{"compound": "monoclinic HfO2", "system": "B-on-Hf substitution (BHf), charge -1, C1 symmetry, local vibrational mode: the 2nd highest of 3", "method": "r2SCAN", "kinetic energy distribution (KED) fraction for the B atom in the defect": 0.67, "squared amplitude of the normalised mass-weighted eigenvector on one O atom at a distance of 1.38 Å from the defect B": 0.17, "squared amplitude of the normalised mass-weighted eigenvector on one O atom at a distance of 1.40 Å from the defect B": 0.11, "squared amplitude of the normalised mass-weighted eigenvector on one O atom at a distance of 1.36 Å from the defect B": 0.03}